First-principles data

The (21-30) surface of HfZr (P-6m2) was studied in r2SCAN meta-GGA, where its surface energy equals 1.94 J/m^2.

Within r²SCAN+rVV10, a (112)-oriented surface of tetragonal scheelite bismuth vanadate is found to have a surface energy of 0.71 J/m^2.

A (310)-oriented surface of Co₇Al₃ (C2/m, no. 12) was studied in r2SCAN meta-GGA, where its surface energy equals 2.46 J/m^2.

A (110)-oriented surface of TiIr (Cmmm, no. 65) was studied in r2SCAN meta-GGA, where its surface energy equals 1.93 J/m^2.

Within r2SCAN meta-GGA, the (021) surface of TaV5C3 (C2/m) is found to have a surface energy of 3.06 J/m^2.

Within r2SCAN meta-GGA, a (110)-oriented surface of Sn₇WO₁₆ (Immm, no. 71) is found to have a surface energy of 1.12 J/m^2.

A (33-1)-oriented surface of HgCd₂S₃ (Cc, no. 9) was studied in r2SCAN meta-GGA, where its surface energy equals 0.39 J/m^2.

A (10-14)-oriented surface of Zr₄O (R-3, no. 148) was studied in r²SCAN+rVV10, where its surface energy equals 2.22 J/m^2.